| Formula | Space group | System | Functional | Result |
|---|---|---|---|---|
| Y$_3$Si$_2$C$_2$ | I4/mmm | with the lattice vectors of U$_3$Si$_2$C$_2$ | DFT-PBEsol | minimum optical phonon frequency ω$_{min}$ at the Γ point (imaginary modes negative) 86.50 cm⁻¹ |
| CoCuO$_4$ | I4$_1$md | - | DFT-PBEsol | minimum optical phonon frequency ω$_{min}$ at the Γ point (imaginary modes negative) 48.44 cm⁻¹ |
| Au$_2$In$_2$Bi | P3m1 | - | PET-OMAD-S (machine-learned potential) | minimum optical phonon frequency ω$_{min}$ at the Γ point (imaginary modes negative) 50.93 cm⁻¹ |
| ScTiFe$_2$C | P4/mmm | - | DFT (LDA) | minimum optical phonon frequency ω$_{min}$ at the Γ point (imaginary modes negative) 117.6 cm⁻¹ |
| Ba$_3$SrGe$_2$O$_6$ | P$\bar{3}$m1 | - | DFT-PBEsol | minimum optical phonon frequency ω$_{min}$ at the Γ point (imaginary modes negative) -107.0 cm⁻¹; mean high-frequency relative permittivity 4.570; orientationally averaged refractive index in the long-wavelength limit 2.138; refractive index difference n$_e$ − n$_o$ -0.001 |
| Nb$_2$CrRh | P4/mmm | - | PET-OMat-S (machine-learned potential) | minimum optical phonon frequency ω$_{min}$ at the Γ point (imaginary modes negative) 118.4 cm⁻¹ |
| Ti$_2$MoGe$_2$ | P4/mbm | - | PET-OMAD-S (machine-learned potential) | minimum optical phonon frequency ω$_{min}$ at the Γ point (imaginary modes negative) 123.3 cm⁻¹ |
| Ba4Mg3Li | P4/mmm | - | DFT-PBEsol | minimum optical phonon frequency ω$_{min}$ at the Γ point (imaginary modes negative) 34.87 cm⁻¹ |
| BaSrMg$_5$Cu$_5$ | Pmmm | - | PET-OMat-S (machine-learned potential) | minimum optical phonon frequency ω$_{min}$ at the Γ point (imaginary modes negative) 56.21 cm⁻¹ |
| RhCu$_2$ | Cmcm | - | MACE-MPA-0 (machine-learned potential) | minimum optical phonon frequency ω$_{min}$ at the Γ point (imaginary modes negative) 94.37 cm⁻¹ |
| CrRh12Zn3 | P4/mmm | - | DFT-PBEsol | minimum optical phonon frequency ω$_{min}$ at the Γ point (imaginary modes negative) 66.04 cm⁻¹ |
| LaRuC$_2$ | Cmcm | - | MACE-MPA-0 (machine-learned potential) | minimum optical phonon frequency ω$_{min}$ at the Γ point (imaginary modes negative) -33.00 cm⁻¹ |
| Ga$_6$AlNSb$_6$ | Imm2 | - | PET-OMAD-S (machine-learned potential) | minimum optical phonon frequency ω$_{min}$ at the Γ point (imaginary modes negative) -140.1 cm⁻¹ |
| Cs2SCl4Br2 | I4/mmm | - | DFT-PBEsol | minimum optical phonon frequency ω$_{min}$ at the Γ point (imaginary modes negative) 43.67 cm⁻¹; mean high-frequency relative permittivity 3.945; orientationally averaged refractive index in the long-wavelength limit 1.986; refractive index difference n$_e$ − n$_o$ 0.123 |
| ZrP | P6$_3$/mmc | with the lattice vectors of NpP | DFT-PBEsol | minimum optical phonon frequency ω$_{min}$ at the Γ point (imaginary modes negative) 139.3 cm⁻¹ |
| Sr$_2$AgBi | P4/mmm | initial structure: P4/mmm, variant 1 | DFT-PBEsol | minimum optical phonon frequency ω$_{min}$ at the Γ point (imaginary modes negative) 60.85 cm⁻¹ |